At the r2SCAN level, SrYb(CN2)Cl2 (space group Cm) shows a per-atom electron population of the occupied N(2p) states of 4.0, an occupied N 2p band centre relative to the VBM of -6.45 eV, a per-atom electron population of the occupied Cl(3p) states of 5.6 and an occupied Cl 3p band centre relative to the VBM of -6.29 eV.
According to r2SCAN+rVV10, Ac2NBr3 (space group Ibam) has a per-atom electron population of the occupied Br(4p) states of 5.3 and an occupied Br 4p band centre relative to the VBM of -2.58 eV.
According to r2SCAN, ScPd4Ag (space group C2/m) has a per-atom electron population of the occupied Sc(3d) states of 1.6, a centroid of the occupied Sc 3d PDOS (EF = 0) of -2.68 eV, a per-atom electron population of the occupied Pd(4d) states of 9.4, a centroid of the occupied Pd 4d PDOS (EF = 0) of -2.57 eV, a per-atom electron population of the occupied Ag(4d) states of 9.8 and a centroid of the occupied Ag 4d PDOS (EF = 0) of -4.86 eV.
According to r2SCAN+rVV10, gallaborane (space group C2/c) has a per-atom electron population of the occupied H(1s) states of 1.0 and an occupied H 1s band centre relative to the VBM of -2.65 eV.
According to r2SCAN+U, PbMnPuO5 (space group P-1) has a per-atom electron population of the occupied Pu(6d) states of 1.6, an occupied Pu 6d band centre relative to the VBM of -4.19 eV, a per-atom electron population of the occupied Pu(5f) states of 4.7, an occupied Pu 5f band centre relative to the VBM of -2.20 eV, a per-atom electron population of the occupied O(2p) states of 4.7 and an occupied O 2p band centre relative to the VBM of -3.09 eV.
At the r2SCAN+U level, MgMnCm2O6 (space group P2_1/c) shows a per-atom electron population of the occupied Mn(3d) states of 4.8, an occupied Mn 3d band centre relative to the VBM of -4.16 eV, a Cm 6d orbital occupancy per atom of 1.2, an ε_6d − E_VBM (Cm, occupied states) of -3.23 eV, a Cm 5f orbital occupancy per atom of 7.1 and an ε_5f − E_VBM (Cm, occupied states) of -0.81 eV.
At the r2SCAN level, BaFeIrP2 (space group I-4m2) shows a per-atom electron population of the occupied P(3p) states of 4.0 and a centroid of the occupied P 3p PDOS (EF = 0) of -4.55 eV.
At the r2SCAN level, Co2Ga (space group I4/mmm) shows a per-atom electron population of the occupied Co(3d) states of 7.8, a centroid of the occupied Co 3d PDOS (EF = 0) of -2.76 eV, a per-atom electron population of the occupied Ga(4s) states of 1.2, a centroid of the occupied Ga 4s PDOS (EF = 0) of -7.85 eV, a per-atom electron population of the occupied Ga(4p) states of 2.6 and a centroid of the occupied Ga 4p PDOS (EF = 0) of -4.53 eV.